DFT results

crystal; space group; system; theory; result
Bi4RhLa2; P-4m2, No. 115; -; DFT (r2SCAN); density of electronic states g(E) within roughly 0.4 eV on either side of the Fermi level 0.680 states/eV per atom
Sn3ZrS5Te3; P3m1, No. 156; iodine substituting for sulfur (site 1 of 5), substituted fraction x = 1/15; MS-PBEl; density of electronic states g(E) within roughly 0.4 eV on either side of the Fermi level 0.261 states/eV per atom
TiAl3-type Pd3In; I4/mmm; Zr substituting for In, 1 in 8; DFT (r2SCAN); density of electronic states g(E) within roughly 0.4 eV on either side of the Fermi level 0.420 states/eV per atom
Zn4Cu4Au; I4/mmm, No. 139; -; DFT (PBEsol); density of electronic states g(E) within roughly 0.4 eV on either side of the Fermi level 0.288 states/eV per atom
Al2Ti4HfC3; R-3m, No. 166; neutral aluminum vacancy defect, calculated in a cell of 40 atoms; DFT (r2SCAN); density of electronic states g(E) within roughly 0.4 eV on either side of the Fermi level 0.383 states/eV per atom
Al4Se3S2; C2/m, No. 12; -; MS0; density of electronic states g(E) within roughly 0.4 eV on either side of the Fermi level 0.208 states/eV per atom
SnZrAg6Se8; Amm2, No. 38; -; DFT (r2SCAN); "density of electronic states g(E) within roughly 0.4 eV on either side of the Fermi level 0.600 states/eV per atom; Ag3SnSe4–Ag3ZrSe4 mixing energy (I-42m endmembers as reference) 4.382 meV/atom"
MoZrHfN3; P63mc, No. 186; neutral zirconium-on-molybdenum antisite, calculated in a cell of 48 atoms; DFT (PBEsol); density of electronic states g(E) within roughly 0.4 eV on either side of the Fermi level 0.405 states/eV per atom
Nb5Ta2; C2/m, No. 12; tin substituting for niobium (next to 9 Nb and 5 Ta), substituted fraction x = 1/20; DFT (r2SCAN); density of electronic states g(E) within roughly 0.4 eV on either side of the Fermi level 1.157 states/eV per atom
HgSn2PbSe4; P2/m, No. 10; -; hybrid DFT (HSE06); density of electronic states g(E) within roughly 0.4 eV on either side of the Fermi level 0.190 states/eV per atom
In12ScSr3; P4/mmm, No. 123; -; TASK; density of electronic states g(E) within roughly 0.4 eV on either side of the Fermi level 0.431 states/eV per atom
Ba3NiO5; I4/mcm; S substituting for O (next to 6 Ba), 1 in 20; DFT (r2SCAN); "density of electronic states g(E) within roughly 0.4 eV on either side of the Fermi level 0.465 states/eV per atom; spin polarisation near the Fermi level -53.36 %; net spin magnetic moment per cell 16 μ_B; highest spin magnetic moment among all atomic sites 1.993 μ_B"
Sn4Zr5; P63/mcm, No. 193; -; rSCAN; density of electronic states g(E) within roughly 0.4 eV on either side of the Fermi level 0.559 states/eV per atom
CdHf5Si4; Imma, No. 74; distant pair; LAK; density of electronic states g(E) within roughly 0.4 eV on either side of the Fermi level 0.484 states/eV per atom
AgPdF4; P21/c, No. 14; -; HSE03; density of electronic states g(E) within roughly 0.4 eV on either side of the Fermi level 0.187 states/eV per atom
Pd7GaAs2Te2; I4/mmm; I substituting for Te, 1 in 4; AM05; density of electronic states g(E) within roughly 0.4 eV on either side of the Fermi level 0.363 states/eV per atom